Calculated properties

compound	space group	system	method	remark	result
Si3N4 film on the Si(001) substrate	-	N atom (bonded to 3 Si at 1.70 to 1.72 Å; 2.6 Å from the defect's centre; 2.1 Å into the amorphous Si3N4 from the interface) at interstitial H (charge -1; 1.1 Å into the amorphous Si3N4 from the interface) in a stack	r2SCAN ΔSCF on HSE06 geometries	atoms' shifts narrowly missed their lab check; one small model of the interface	core-level N 1s binding-energy shift (relative to the mean line inside the amorphous Si3N4 without the defect) -0.97 eV
a free-standing (101) film of 6 cation layers cut from tetragonal (P42/nmc) Hf0.5Zr0.5O2	-	indexed on a 3.6 × 3.6 × 5.2 Å cell, Hf and Zr in alternate planes, bare	r2SCAN on r2SCAN+rVV10 geometries	not checked against measurements	surface energy (mean of both faces) 1.28 J/m2; energy relative to the bulk monoclinic (P21/c) phase 413.6 meV per cation; energy of the crystal that it was cut from relative to the bulk monoclinic (P21/c) phase 114.1 meV per cation; magnitude of the difference between its faces' vacuum levels 0.02 eV
H/Si(100)-(2×1) with H-Si-Si-H dimers	-	etch step (*Si)2(*SiH)Si(NH2) + H2O(g) → (*Si)2Si(NH2)(OH) + *SiH2 (H2O breaking the Si-Si dimer bond), in-plane cell area of 1.18 nm²	r2SCAN+rVV10	not checked against measurements	adsorption energy before reaction (negative if bound) -0.36 eV; reaction energy (from the separated reactants to the product) -1.04 eV
a free-standing (-201) film of 6 cation layers cut from β (C2/m) Ga2O3	-	indexed on a 12.2 × 3.0 × 5.8 Å cell, 2×1 cell, with 1 H2O taken up on each face per 45 Å² cell	r2SCAN+rVV10	not checked against measurements; sensitive to the arrangement of H; the k-mesh can miss a band edge	ionisation energy (mean of both faces) 7.34 eV; electron affinity (mean of both faces) 4.51 eV; computed band gap (counting any surface states) 2.83 eV
layered hexagonal AlN doped with 33.3 cat% Gd, held flat	-	σ = 0, single SQS configuration, Al32Gd16N48	r2SCAN+rVV10	-	volume per cation site 25.13 Å³; c/a ratio 1.322
gas-phase dissociative electron attachment e⁻ + NMe2 → MeN=CH2 + H⁻	-	parent molecule: dimethylaminyl radical	PBE0-D3(BJ)//ωB97X-D3(BJ)	not checked against measurements	thermochemical threshold energy at 0 K 0.98 eV
gaseous ZnBr2	-	-	PBE0-D3(BJ)	-	dipole moment 0.00 D; HOMO energy -8.56 eV; computed HOMO-LUMO gap 6.74 eV; zero-point energy 4.8 kJ/mol; standard entropy at 298 K 295 J/(mol K); harmonic wavenumber of the strongest infrared band 406 cm-1
alpha-alumina	R-3c, #167	Re_Al center, using elemental reference phases for the atomic chemical potentials	rev-vdW-DF2 with HSE06 band edges	not checked against measurements	formation energy with Fermi level in mid gap 7.66 eV; most stable charge with Fermi level in mid gap 1 e
MgO	Fm-3m	interstitial O, charge +1, spin 1/2, about C2h symmetry, nucleus: O with 6 Mg at 2.09 to 2.17 Å, 2.43 Å from the atom with the most spin, mean of 2 alike	hybrid DFT (HSE06)	-	isotropic ¹⁷O hyperfine coupling a -6.53 MHz; axial ¹⁷O hyperfine coupling b (A∥ = a + 2b) -7.21 MHz; quadrupole coupling eQVzz/h of ¹⁷O -0.46 MHz; field-gradient asymmetry η 0.62; net spin on the atom (in its Voronoi cell) 0.041 electrons; net s spin on the atom (in its PAW sphere) 0.001 electrons
Σ77 (645)[11-2] symmetric tilt grain boundary in fcc Rh	-	-	DFT (r2SCAN)	-	radius of the largest interstitial hole, to the nearest nucleus 2.21 Å
gaseous GaCl2(OH)	-	name: dichloro(hydroxo)gallium	ωB97X-D3(BJ)	-	shortest Ga-Cl distance (center to ligand) 2.106 Å; longest Ga-Cl distance (center to ligand) 2.120 Å; Ga-O distance 1.766 Å; Cl-Ga-Cl angle 121 degrees; smallest Cl-Ga-O angle 119 degrees; largest Cl-Ga-O angle 121 degrees
the reaction C2* → 2 C* on Si-terminated C49-TiSi2(021) (axes a < c < b)	-	-	optB88-vdW//rev-vdW-DF2	not checked against measurements	reaction energy (each species adsorbed separately) -0.97 eV
amorphous indium gallium zinc oxide with an atomic ratio of In:Ga:Zn = 3:1:2	-	O atom (neighbours Ga at 1.83 Å (which has 4 O), Zn at 1.86 Å (4 O), In at 2.08 Å (5 O); 3.05 Å from the defect) at an O vacancy holding one H (charge +1; as H on metal; the missing O was bonded to 2 In, 1 Ga and 1 Zn; nearest metals In at 2.0 Å, In at 2.2 Å, Ga at 2.3 Å, Zn at 2.9 Å and Ga at 3.3 Å)	r2SCAN ΔSCF	not checked against measurements; a learned potential made the glass; without the cell's charged background, about 0.2 eV higher per unit of positive charge	core-level O 1s binding-energy shift (relative to its element's mean in the defect-free film) 0.19 eV
bare cubic TaN(100), distorted	-	O atom (in OH; bonded to H, and to Ta of the surface; donating an H bond to O; one of 2 alike) of reacted H2O2 (split into 2 × OH (on Ta)), coverage 0.65 per nm²	r2SCAN on r2SCAN+rVV10 geometries	the thin slab distorts; the surface is metastable, as it has a lower form; other products may be lower	Bader charge of O (ground state) -1.25 e; Bader charge of O (with the core hole, counting its charge) -0.80 e; adsorbate's gain of Bader electrons with the core hole (which overstates the charge transfer) 0.46; range of the initial-state O 1s shifts over the like atoms (highest less lowest) 0.29 eV
AlN(0001) with 0.75 ML NH2 + 0.25 ML NH3 on the surface Al atoms	-	reaction N-H* + Mo(MeCp)(CO)2(NO) → N-Mo(CO)2(NO)* + MeCpH (Mo(MeCp)(CO)2(NO) = dicarbonyl(methylcyclopentadienyl)(nitrosyl)molybdenum), supercell area of 1.00 nm²	HSE06-D3(BJ)//r2SCAN+rVV10	not checked against measurements; the polar slab has an unscreened field	reaction energy (from the separated reactants to the separated products) 0.01 eV; reaction energy (from the separated reactants to the separated products, with the surface annealed) -0.27 eV
WF6 adsorbed on α-cristobalite SiO2(101) with 4.9 single silanols per nm²	-	coverage 0.61 per nm², intact	RPA+rSE@PBEsol//r2SCAN+rVV10	not checked against measurements	adsorption energy (negative if bound) -0.35 eV
amorphous MoO3 slab with a surface OH density of 4.1 per nm², modeling the native oxide on molybdenum	-	reaction aniline → NHPh* + H* (by N-H scission), at a gas pressure of 10 Pa, in a 1.46 nm² simulation cell	transition-state theory on r2SCAN+rVV10	this method missed its lab check on sticking probabilities; a spin crossing wasn't calculated; an electron probably moves on adsorption; its electronic state is in doubt; one patch of a glass that a learned potential made; the adsorbed molecule is an ion; the path was followed in a higher electronic state; the product can fall back, so it assumes a further step that takes 1 s; with estimated vibrations	log10 of the net rate per site in s⁻¹, ignoring competing reactions (150 °C) -8.9; log10 of the net rate per site in s⁻¹, ignoring competing reactions (250 °C) -9.6; log10 of the net rate per site in s⁻¹, ignoring competing reactions (350 °C) -10.3; log10 of the net rate per site in s⁻¹, ignoring competing reactions (450 °C) -10.8
B3 (zinc blende) Al0.67Sc0.33N substitutionally doped with 2.08 cation% Ti and 2.08 anion% C	-	σ = 0, single SQS configuration, Al31Sc16TiCN47	DFT (PBEsol)	the same calculation in HSE06 missed its lab check	computed band gap (counting any defect levels) 2.26 eV
Ta2O5 (amorphous)	-	reaction Ta-O + NH3 → Ta-NH2 + H-O of one molecule with one Ta-O bond, representative scissile bond of 2.02 Å, attacked Ta center 6-fold coordinated by O, departing O 2-fold by Ta with a bond angle of 167°	PBE0-D3(BJ) on r2SCAN+rVV10 geometries	a learned potential made the glass; the attacked bond doesn't fully break	computed gap of the cell at Γ (in the product) 5.40 eV
free-standing HfO2 slab (parent phase: tetragonal P42/nmc, orientation: (101), cation layers: 6)	-	indices referred to a 3.6 × 3.6 × 5.2 Å cell, clean surfaces, 2 In substituting for Hf and 1 O vacancy per 45 Å² surface cell, dopants in the top cation layer	r2SCAN+rVV10	not checked against measurements; includes the doped film's leaving its phase; the k-mesh can miss a band edge	ionisation energy (face near the dopants) 7.02 eV; ionisation energy (far face) 4.97 eV; electron affinity (face near the dopants) 4.22 eV; electron affinity (far face) 2.17 eV; computed band gap (counting any surface states) 2.80 eV
wurtzite AlN doped with 33.3% In on the cation sites	-	(0001) thin film under 0% biaxial strain, one quasirandom Al32In16N48 supercell	r2SCAN+rVV10	-	effective coordination number of Al 4.0; mean bond length of Al 1.909 Å; effective coordination number of In 4.0; mean bond length of In 2.128 Å; effective coordination number of N 3.7; mean bond length of N 1.951 Å
perovskite SrTiO3 with 1 In and 1 Nb both substituting for Ti per 4 formula units	-	most favorable arrangement found, cell and ions relaxed, space group P1, referred to pseudo-cubic axes a ≤ b ≤ c	DFT (PBEsol)	the same calculation in PBEsol on the r2SCAN+rVV10 structure missed its lab check	optical permittivity along a 5.23; optical permittivity along b 5.24; optical permittivity along c 5.29
bixbyite In2O3	Ia-3	Rh on In's site, S6-symmetric In site, neutral, 1e20 defects/cm³	PBEsol (partly with r2SCAN force constants) + T-matrix and Boltzmann transport	the same calculation in r2SCAN missed its lab check	mean phonon-defect scattering rate from the mass change alone (0.5 THz) 0.00018 ns⁻¹; mean phonon-defect scattering rate from the mass change alone (1 THz) 0.0030 ns⁻¹; mean phonon-defect scattering rate from the mass change alone (1.5 THz) 0.017 ns⁻¹; mean phonon-defect scattering rate from the mass change alone (2 THz) 0.066 ns⁻¹; mean phonon-defect scattering rate from the mass change alone (3 THz) 1.2 ns⁻¹; mean phonon-defect scattering rate from the mass change alone (4 THz) 1.2 ns⁻¹
wurtzite Al0.67Sc0.33N doped with 2.08% In on the cation sites	-	σ = 0, single SQS configuration, Al31Sc16InN48	DFT (LDA)	the same calculation in r2SCAN+rVV10 missed its lab check	electromechanical coupling kt² 25.7 %